Simulation summary

triclinic Mo3NiS4 (P-1) | HSE | highest Ni on-site moment magnitude within atom-centered spheres 1.07 μB
triclinic Rb2Co(H2P2O7)2·2H2O (P-1) | HSE | highest Co on-site moment magnitude within atom-centered spheres 2.66 μB
trigonal CrZnAgF6 (P-31c) | HSE | highest Cr on-site moment magnitude within atom-centered spheres 2.44 μB
Tl2MgFeF6 (Immm) | HSE | highest Fe on-site moment magnitude within atom-centered spheres 3.52 μB